DFT results

With r2SCAN meta-GGA, we obtain for Sc₂Rh₅Ir (space group Pbam) a worst-axis ρ0λ of 9.76 ×10⁻¹⁶ Ω m².
With r2SCAN meta-GGA, we obtain for LaRuGe (space group I4/mmm) a worst-axis ρ0λ of 51.4 ×10⁻¹⁶ Ω m².